Simulation summary

1. reaction Ti(CH3CH(CH3)O)2N* → Ti(CH3CH(CH3)O)2* + N* on N/Ti-terminated TiN(100): rev-vdW-DF2 Ti-N distance in the transition state (breaking bond) 2.69 Å, magnitude of the transition state's imaginary frequency (rigid slab) 79 cm-1, net Bader charge on the adsorbate in the transition state -0.66 e, zero-point correction to the forward barrier -0.03 eV